Calculations on BeCaO<sub>4</sub>Si (P1, no. 1) with evGW0 from r2SCAN yield a lowest direct quasiparticle bandgap at the evGW₀ level of 8.93 eV. Calculations on Ag<sub>3</sub>CsSe<sub>2</sub> (P-3m1, no. 164) with PBE yield a formation energy from the elements of -0.48 eV per atom.